Relaxed structures from a DFT study of Cu on Al's site in AlAs (F-43m)

They can include metastable forms and reference structures, such as a clean host or a free molecule. Learned potentials proposed many of the starting structures, and made any amorphous part.

A periodic cell (Al127As128Cu, charge -1, net moment 1 μB), relaxed in r2SCAN:
256
Lattice="-11.3575 11.3575 11.3575 11.3575 -11.3575 11.3575 11.3575 11.3575 -11.3575" pbc="T T T"
As 12.688 9.945 -9.945
Al 11.38 8.507 -8.507
Al 8.582 11.385 -8.544
As 7.105 7.099 -7.098
As 12.778 7.076 -7.075
As 9.944 9.93 -7.094
As 7.118 12.773 -7.105
Al 5.681 5.682 -5.682
Al 11.358 5.665 -5.665
Al 8.525 8.521 -5.679
Al 14.196 8.513 -5.678
Al 5.692 11.361 -5.686
As 7.091 4.256 -4.256
As 4.261 7.102 -4.262
As 9.936 7.093 -4.253
As 7.101 9.938 -4.257
As 12.776 9.936 -4.256
As 4.264 12.775 -4.263
As 12.78 4.247 -4.247
Al 5.659 2.838 -2.838
Al 11.357 2.831 -2.831
Al 17.066 2.826 -2.826
Al 8.513 5.675 -2.837
Al 14.205 5.67 -2.834
Al 5.68 8.519 -2.841
Al 11.359 8.514 -2.839
Al 2.841 11.358 -2.843
Al 8.52 11.359 -2.839
Al 5.677 14.198 -2.838
As 7.08 1.417 -1.416
As 12.783 1.416 -1.415
As 18.499 1.414 -1.414
As 4.239 4.252 -1.415
As 9.933 4.253 -1.417
As 15.631 4.251 -1.418
As 7.092 7.094 -1.417
As 12.779 7.092 -1.418
As 4.258 9.939 -1.42
As 9.938 9.935 -1.418
As 7.098 12.778 -1.419
As 4.256 15.615 -1.42
Cu -0.001 0 0
Al 5.641 0 0
Al 11.357 0 0
Al 17.073 0 0
Al 2.775 2.813 -0.027
Al 8.505 2.834 -0.001
Al 14.209 2.834 0.002
Al 0 5.675 0
Al 5.664 5.671 -0.003
Al 11.357 5.672 0
Al 2.837 8.518 -0.001
Al 8.516 8.514 0
Al 14.199 8.514 0.001
Al 0 11.358 0
Al 5.678 11.358 0
Al 2.837 14.197 0.002
Al 0 17.04 0
Al 5.664 17.044 0.004
Al 2.775 19.902 0.027
As 7.08 -1.416 1.417
As 12.783 -1.416 1.416
As 18.499 -1.414 1.414
As -1.331 1.412 1.413
As 4.215 1.414 1.414
As 9.931 1.416 1.416
As 15.635 1.417 1.417
As 1.412 4.263 1.427
As 7.083 4.251 1.419
As 12.782 4.253 1.417
As -1.419 7.101 1.422
As 4.256 7.1 1.42
As 9.935 7.092 1.418
As 1.419 9.939 1.423
As 7.098 9.937 1.419
As 12.776 9.935 1.419
As -1.42 12.776 1.423
As 4.258 12.776 1.421
As 1.418 15.614 1.422
As -1.413 18.452 1.427
As 4.238 18.463 1.416
Al 5.659 -2.838 2.838
Al 11.357 -2.831 2.832
Al 17.066 -2.826 2.826
Al 2.775 -0.027 2.813
Al 8.505 -0.002 2.834
Al 14.21 0.002 2.834
Al 5.648 2.826 2.826
Al 11.357 2.831 2.832
Al 17.055 2.838 2.839
Al -2.839 5.68 2.845
Al 2.832 5.678 2.837
Al 8.509 5.67 2.835
Al 14.201 5.675 2.838
Al -0.002 8.519 2.844
Al 5.677 8.517 2.838
Al 11.355 8.514 2.839
Al -2.842 11.358 2.844
Al 2.841 11.357 2.844
Al 8.52 11.356 2.84
Al 0.002 14.196 2.844
Al 5.679 14.196 2.841
Al -2.832 17.037 2.837
Al 2.838 17.036 2.845
Al -0.024 2.851 2.851
As 12.78 -4.247 4.247
As 9.934 4.247 4.247
As 7.091 -4.256 4.256
As 4.238 -1.415 4.252
As 9.933 -1.417 4.253
As 15.631 -1.418 4.252
As 1.412 1.427 4.263
As 7.083 1.419 4.252
As 12.782 1.417 4.253
As -1.421 4.282 4.282
As 4.252 4.259 4.259
As 15.624 4.256 4.256
As -4.262 7.102 4.262
As 1.421 7.104 4.265
As 7.096 7.095 4.255
As 12.778 7.093 4.254
As -1.423 9.939 4.266
As 4.264 9.94 4.264
As 9.938 9.936 4.257
As -4.265 12.775 4.264
As 1.422 12.776 4.266
As 7.101 12.778 4.258
As -1.422 15.611 4.265
As 4.261 15.613 4.262
Al 5.681 -5.682 5.682
Al 11.359 -5.665 5.665
Al 8.513 -2.837 5.675
Al 14.205 -2.834 5.671
Al 0 0 5.675
Al 5.664 -0.004 5.671
Al 11.357 0 5.672
Al -2.839 2.845 5.68
Al 2.832 2.837 5.678
Al 8.509 2.834 5.671
Al 14.201 2.837 5.675
Al -5.682 5.682 5.682
Al -0.002 5.693 5.693
Al 5.675 5.676 5.676
Al 11.356 5.665 5.665
Al -2.848 8.523 5.687
Al 2.843 8.52 5.683
Al 8.518 8.513 5.678
Al 14.189 8.521 5.68
Al 0 11.358 5.686
Al 5.692 11.354 5.687
Al -2.844 14.195 5.683
Al 2.847 14.192 5.687
As 7.105 -7.099 7.099
As 12.778 -7.075 7.076
As 4.261 -4.262 7.103
As 9.936 -4.254 7.093
As 7.092 -1.418 7.094
As 12.779 -1.418 7.092
As -1.419 1.422 7.101
As 4.256 1.42 7.1
As 9.935 1.418 7.092
As -4.262 4.262 7.103
As 1.421 4.265 7.104
As 7.096 4.255 7.096
As 12.778 4.254 7.093
As -1.424 7.111 7.111
As 4.266 7.102 7.102
As 9.937 7.076 7.076
As 15.61 7.099 7.099
As -4.274 9.939 7.106
As 1.424 9.941 7.105
As 7.118 9.942 7.106
As 12.77 9.93 7.095
As -1.425 12.774 7.105
As 4.273 12.776 7.106
Al 11.381 -8.507 8.507
Al 8.525 -5.68 8.521
Al 14.196 -5.678 8.513
Al 5.68 -2.841 8.52
Al 11.359 -2.839 8.514
Al 2.837 -0.001 8.518
Al 8.516 -0.001 8.514
Al -0.002 2.844 8.519
Al 5.677 2.838 8.517
Al 11.355 2.839 8.514
Al -2.848 5.687 8.524
Al 2.844 5.683 8.52
Al 8.518 5.678 8.513
Al 14.189 5.68 8.521
Al -5.709 8.532 8.532
Al 0 8.526 8.526
Al 5.698 8.519 8.52
Al 11.334 8.507 8.507
Al 8.582 11.33 8.545
Al -2.853 11.359 8.524
Al 2.852 11.356 8.524
As 12.688 -9.945 9.945
As 9.944 -7.094 9.931
As 7.101 -4.258 9.938
As 12.776 -4.256 9.936
As 4.258 -1.42 9.939
As 9.938 -1.419 9.935
As 1.419 1.423 9.939
As 7.098 1.419 9.937
As 12.776 1.419 9.935
As -1.423 4.266 9.94
As 4.264 4.263 9.94
As 9.938 4.257 9.936
As -4.274 7.106 9.939
As 1.424 7.105 9.941
As 7.118 7.105 9.942
As 12.77 7.095 9.931
As -7.143 9.944 9.944
As -1.426 9.942 9.942
As 4.277 9.941 9.941
As 10.026 9.945 9.946
Al 8.582 8.544 11.33
Al 8.582 -8.545 11.385
Al 5.693 -5.687 11.361
Al 8.52 -2.84 11.359
Al 0 0 11.358
Al 5.678 0 11.358
Al -2.842 2.844 11.359
Al 2.841 2.844 11.357
Al 8.52 2.84 11.356
Al 0 5.685 11.358
Al 5.692 5.687 11.354
Al -2.853 8.524 11.359
Al 2.852 8.524 11.356
As 7.118 -7.106 12.773
As 4.264 -4.263 12.776
As 7.098 -1.419 12.778
As -1.42 1.423 12.777
As 4.258 1.42 12.777
As -4.265 4.263 12.776
As 1.422 4.266 12.776
As 7.101 4.258 12.778
As -1.425 7.105 12.775
As 4.273 7.106 12.776
Al 5.677 -2.838 14.199
Al 2.837 0.001 14.197
Al 0.002 2.844 14.197
Al 5.68 2.841 14.196
Al -2.844 5.683 14.195
Al 2.847 5.687 14.192
As 4.256 -1.42 15.615
As 1.418 1.422 15.614
As -1.422 4.265 15.612
As 4.261 4.262 15.613
Al 0 0 17.04
Al 5.664 0.004 17.044
Al -2.832 2.837 17.038
Al 2.838 2.845 17.036
As -1.413 1.427 18.452
As 4.239 1.415 18.463
Al 2.775 0.028 19.902

A periodic cell (Al127As128Cu, charge -2), relaxed in r2SCAN:
256
Lattice="-11.3575 11.3575 11.3575 11.3575 -11.3575 11.3575 11.3575 11.3575 -11.3575" pbc="T T T"
Al 11.408 8.556 -8.555
Al 8.555 11.409 -8.555
As 7.103 7.103 -7.103
As 12.773 7.095 -7.094
As 9.941 9.941 -7.12
As 7.094 12.774 -7.094
Al 5.685 5.685 -5.685
Al 11.365 5.68 -5.679
Al 8.533 8.533 -5.698
Al 5.679 11.365 -5.679
As 7.1 4.261 -4.261
As 12.777 4.255 -4.254
As 4.261 7.101 -4.261
As 9.937 7.101 -4.264
As 7.101 9.938 -4.264
As 4.254 12.778 -4.254
Al 5.669 2.843 -2.843
Al 11.358 2.837 -2.836
Al 17.056 2.824 -2.824
Al 2.843 5.67 -2.843
Al 8.52 5.683 -2.844
Al 14.201 5.674 -2.837
Al 5.682 8.52 -2.844
Al 11.36 8.52 -2.847
Al 2.836 11.359 -2.836
Al 8.519 11.361 -2.847
Al 5.674 14.202 -2.837
Al 2.824 17.056 -2.824
As 1.377 1.378 -1.377
As 7.089 1.419 -1.419
As 12.78 1.418 -1.417
As 18.477 1.416 -1.416
As 4.262 4.263 -1.416
As 9.936 4.259 -1.419
As 15.621 4.256 -1.419
As 1.418 7.09 -1.419
As 7.102 7.103 -1.42
As 12.777 7.099 -1.421
As 4.258 9.936 -1.419
As 9.939 9.94 -1.422
As 1.417 12.78 -1.417
As 7.098 12.777 -1.421
As 4.256 15.622 -1.419
As 1.416 18.478 -1.416
Al 2.801 2.802 -0.051
Cu -0.001 0 0.001
Al 5.651 0 0.001
Al 11.357 0 0.001
Al 17.063 0 0.001
Al 8.509 2.837 -0.003
Al 14.204 2.837 0.004
Al -0.001 5.652 0.001
Al 5.677 5.678 -0.007
Al 11.357 5.679 0.001
Al 2.837 8.51 -0.003
Al 8.52 8.521 -0.001
Al -0.001 11.358 0.001
Al 5.678 11.358 0.001
Al 2.837 14.205 0.004
Al -0.001 17.063 0.001
As 1.377 -1.378 1.378
As 7.089 -1.419 1.42
As 12.78 -1.418 1.418
As 18.477 -1.416 1.417
As -1.378 1.378 1.378
As 4.236 1.416 1.417
As 9.934 1.418 1.418
As 15.624 1.419 1.42
As 1.416 4.237 1.417
As 7.093 4.256 1.42
As 12.778 4.259 1.42
As -1.42 7.09 1.42
As 4.256 7.093 1.42
As 9.937 7.099 1.422
As 1.417 9.935 1.418
As 7.098 9.938 1.422
As -1.419 12.78 1.418
As 4.258 12.779 1.42
As 1.418 15.625 1.42
As -1.417 18.478 1.417
Al 5.669 -2.843 2.844
Al 11.358 -2.837 2.837
Al 17.055 -2.824 2.825
Al 2.801 -0.051 2.802
Al 8.509 -0.003 2.838
Al 14.204 0.003 2.838
Al -0.052 2.802 2.802
Al 5.658 2.824 2.825
Al 11.356 2.837 2.837
Al 17.044 2.843 2.844
Al -2.844 5.67 2.844
Al 2.824 5.659 2.825
Al 8.512 5.674 2.838
Al 14.194 5.683 2.845
Al -0.004 8.51 2.838
Al 5.674 8.513 2.838
Al 11.354 8.52 2.848
Al -2.837 11.359 2.837
Al 2.836 11.356 2.837
Al 8.519 11.354 2.848
Al 0.003 14.205 2.838
Al 5.682 14.195 2.845
Al 2.843 17.045 2.844
Al -2.825 17.056 2.825
As 1.416 1.416 4.237
As 7.1 -4.261 4.262
As 12.777 -4.255 4.255
As 4.262 -1.416 4.263
As 9.936 -1.42 4.259
As 15.621 -1.419 4.257
As 7.093 1.419 4.257
As 12.778 1.42 4.259
As -1.417 4.263 4.263
As 4.254 4.254 4.255
As 9.937 4.255 4.255
As 15.614 4.262 4.262
As -4.262 7.101 4.262
As 1.419 7.093 4.257
As 7.095 7.096 4.258
As 12.776 7.101 4.265
As -1.42 9.936 4.259
As 4.254 9.937 4.255
As 9.938 9.938 4.268
As -4.255 12.778 4.255
As 1.419 12.779 4.26
As 7.101 12.777 4.265
As -1.42 15.622 4.257
As 4.261 15.615 4.262
Al 5.685 -5.685 5.686
Al 11.365 -5.68 5.681
Al 2.843 -2.843 5.67
Al 8.52 -2.845 5.684
Al 14.201 -2.837 5.675
Al -0.001 0 5.652
Al 5.677 -0.008 5.678
Al 11.357 0 5.679
Al -2.844 2.843 5.67
Al 2.824 2.824 5.659
Al 8.512 2.837 5.675
Al 14.194 2.845 5.684
Al -5.686 5.685 5.686
Al -0.008 5.678 5.678
Al 5.672 5.672 5.673
Al 11.349 5.68 5.681
Al -2.845 8.52 5.684
Al 2.837 8.513 5.675
Al 8.513 8.514 5.688
Al 5.679 11.35 5.681
Al -5.681 11.365 5.681
Al -0.001 11.358 5.679
Al -2.838 14.202 5.675
Al 2.844 14.195 5.684
As 7.103 -7.103 7.104
As 12.773 -7.095 7.095
As 4.261 -4.261 7.101
As 9.937 -4.264 7.102
As 1.418 -1.419 7.091
As 7.102 -1.42 7.103
As 12.777 -1.421 7.099
As -1.42 1.419 7.091
As 4.256 1.419 7.094
As 9.937 1.421 7.099
As -4.262 4.262 7.101
As 1.419 4.256 7.094
As 7.095 4.257 7.097
As 12.776 4.264 7.102
As -7.104 7.103 7.104
As -1.421 7.103 7.103
As 4.256 7.096 7.097
As 9.941 7.095 7.095
As -4.265 9.938 7.102
As 1.421 9.938 7.099
As 7.094 9.941 7.095
As -7.095 12.774 7.095
As -1.422 12.777 7.099
As 4.263 12.777 7.102
Al 8.533 -5.699 8.534
Al 5.682 -2.845 8.521
Al 11.36 -2.847 8.521
Al 2.837 -0.003 8.511
Al 8.52 -0.001 8.521
Al -0.004 2.838 8.51
Al 5.674 2.837 8.513
Al 11.354 2.848 8.521
Al -2.845 5.683 8.521
Al 2.837 5.674 8.513
Al 8.513 5.688 8.515
Al -5.699 8.533 8.534
Al -0.002 8.521 8.521
Al 5.687 8.514 8.515
Al -2.848 11.361 8.521
Al 2.847 11.354 8.521
Al 11.408 -8.556 8.556
Al 11.306 8.556 8.556
Al 8.555 11.306 8.556
Al -8.556 11.409 8.556
As 9.941 -7.121 9.942
As 7.101 -4.264 9.939
As 4.258 -1.42 9.937
As 9.939 -1.423 9.94
As 1.417 1.418 9.935
As 7.098 1.421 9.938
As -1.42 4.259 9.937
As 4.254 4.255 9.938
As 9.938 4.268 9.939
As -4.265 7.101 9.939
As 1.421 7.099 9.938
As 7.094 7.095 9.942
As -7.121 9.941 9.942
As -1.423 9.94 9.94
As 4.267 9.938 9.939
As 9.979 9.98 9.98
Al 8.555 8.556 11.307
Al 8.555 -8.556 11.409
Al 5.679 -5.68 11.366
Al 2.836 -2.837 11.359
Al 8.519 -2.847 11.361
Al -0.001 0 11.358
Al 5.678 0 11.358
Al -2.837 2.837 11.359
Al 2.836 2.837 11.357
Al 8.519 2.848 11.355
Al -5.681 5.68 11.366
Al -0.001 5.679 11.358
Al 5.679 5.68 11.35
Al -2.848 8.52 11.361
Al 2.847 8.52 11.355
Al -8.556 8.556 11.409
As 7.094 -7.095 12.774
As 4.254 -4.255 12.778
As 1.417 -1.418 12.781
As 7.098 -1.421 12.778
As -1.419 1.418 12.781
As 4.258 1.42 12.779
As -4.255 4.255 12.778
As 1.419 4.259 12.779
As 7.101 4.264 12.777
As -7.095 7.095 12.774
As -1.422 7.099 12.778
As 4.263 7.101 12.777
Al 5.674 -2.837 14.203
Al 2.837 0.003 14.206
Al 0.003 2.838 14.206
Al 5.682 2.845 14.195
Al -2.838 5.674 14.203
Al 2.844 5.683 14.195
As 4.256 -1.419 15.622
As 1.418 1.419 15.626
As -1.42 4.256 15.622
As 4.261 4.262 15.615
Al 2.843 2.843 17.046
Al 2.824 -2.824 17.057
Al -0.001 0 17.064
Al -2.825 2.824 17.057
As 1.416 -1.416 18.479
As -1.417 1.416 18.479
